DFT results

When tetragonal scandium platinum zinc silicide Sc₂Pt₄ZnSi₃ in P-4m2, #115 is calculated with DFT-r2SCAN, the lattice constant a is 3.948 Å and the lattice constant c is 10.49 Å.